{"compound": "Al2Se3S2", "space_group": "Cm", "system": "on the lattice of Ga2Se3S2", "method": "DFT (LDA)", "directional harmonic mean hole mass ⟨1/mh*⟩⁻¹ [m0]": 2.329}
{"compound": "TaMo2W3Al2", "space_group": "C2", "system": "-0.5% biaxial strain in the (001) plane", "method": "r2SCAN+rVV10", "calculated bandgap [eV]": 0.00}
{"compound": "omega-phase Ti", "system": "applied [11-20]–[1-100] shear of +1.2%", "method": "r2SCAN+rVV10", "density of states within about 0.2 eV of the Fermi energy [states/eV per atom]": 0.833, "mean magnitude of the group velocity on the Fermi surface [10⁵ m/s]": 2.160}
{"compound": "Nb3VAs4Te4", "space_group": "C2", "system": "at a pressure of 6 GPa", "method": "DFT-r2SCAN", "volume [Å^3/atom]": 19.9}
{"compound": "GeSi5", "space_group": "C222", "system": "-1.5% biaxial strain in the (001) plane", "method": "Tersoff (force field)", "energy relative to the unstrained structure [meV per atom]": 4.206, "average in-plane stress (tensile positive) [GPa]": -2.218}
{"compound": "Ca3TeO6", "space_group": "R-3", "method": "DFT-PBEsol", "average electron effective mass [m0]": 0.52}
{"compound": "Hf2PtS6", "space_group": "R-3", "system": "at the lattice parameters of Hf2PtSe6", "method": "TASK", "calculated bandgap [eV]": 2.02}
{"compound": "HfSn2S2Se4", "space_group": "Cm", "method": "PET-OMat-S+D3(BJ) (machine-learned potential)", "arithmetic mean of the Voigt and Reuss shear moduli [GPa]": 19.82, "polycrystalline Young's modulus (Hill) [GPa]": 50.35, "Hill-averaged Poisson ratio": 0.271}